Simulation summary

* diamond cubic Si in Fd-3m, Te on Si's site next to interstitial H, charge +1, atom: Te with 4 Si at 2.59 to 3.08 Å, part of the defect: HSE06 ΔSCF on r²SCAN geometries (remark: such values missed their lab check, which had only other elements; one k-point can split like atoms by about 0.3 eV) Te 3d core-level binding energy shift relative to substitutional Te on the Si site in charge state +2 -0.85 eV